DFT results

When the (11-26) surface of ZnPtF6 (space group R-3) (ending in 2 F (out of 3 F) over F (out of 3 F) and ZnPt, from the bulk band edges) is calculated with HSE06, the EA is 6.20 eV.
When a (40-3) slab of Mg2SrBa8 (space group C2/m, No. 12) (Ba2Mg-terminated, with 2 Ba beneath) is calculated with r²SCAN, the direction-averaged surface stress (tensile positive) is 0.2 N/m.